First-principles data

When substitutional Mg on the Sc site in Al4ScY (space group F-43m, #216) (1 of 8 replaced) is calculated with HISS, the density of states within about 0.4 eV of the Fermi level is 0.411 states/eV per atom. When RhTiSi (space group Pnma, #62) is calculated with hybrid DFT (HSE06), the bulk modulus is 210 GPa. We ran PBE0-1/3 on CoOsBaO6 (space group P312, #149) and found that its calculated widest gap near the Fermi level is 3.160 eV, its calculated gap between filled and empty levels is 3.160 eV and its largest spin moment on one atom is 0.558 μB. We ran DFT (r2SCAN) on neutral H in an interstitial position in Ga2SSe2 (space group Cm, #8) (30-site supercell, all Δμ = 0 relative to the elemental phases) and found that its defect formation energy is 1.40 eV. When substitutional Nb on the W site (next to 3 Mo, 4 Ta and 7 W) in MoW4Ta2 (space group R-3m, #166) (1 of 16 replaced) is calculated with DFT (r2SCAN), the lattice constant a is 4.514 Å, the lattice constant c is 19.53 Å, the mean distance from the doped site to its 14 nearest neighbours is 2.966 Å and the change in volume per atom is 0.351 %. When a neutral C-on-Ge antisite (next to 3 Ge and 1 Si) in Ge3Si2C (space group P3m1) (24-atom cell, from the pure elements) is calculated with DFT (LDA) (remark: doubtful: it includes the strain energy of another functional's geometry), the defect formation energy is 1.03 eV. We ran DFT (r2SCAN) on In5AlAs4P2 (space group P1) and found that its energy of formation is -0.42 eV/atom. When the (010) surface of Ca2Pt2GaSn3 (space group Cm) (4.4 Å film) is calculated with PET-MAD-S 1.6 (machine-learned potential), the surface energy is 0.97 J/m2. When the (100) facet of Au2Pd8Te (space group C2/m, #12) (20.6-Å-thick slab) is calculated with HSE12s, the density of states within about 0.2 eV of the Fermi level is 0.422 states/eV per atom. We ran hybrid DFT (HSE06) on substitutional Br on the O site in argutite (GeO2) (1 of 16 replaced) and found that its substitution energy is 7.53 eV. When NiPt2W (space group I4/mmm, #139) is calculated with DFT (r2SCAN), the calculated band gap is 0.00 eV. We ran DFT (PBEsol) on a (010)-oriented film of Al7Ga2W2 (approximately 12 Å thick, indexed in the ordered unit cell, with Cd on the outermost Ga sites) and found that its mean distance to the nearest neighbour is 2.614 Å, its height between the outermost atoms is 12.20 Å and its distance from a replaced site to the nearest atom of the rest of the film is 2.822 Å.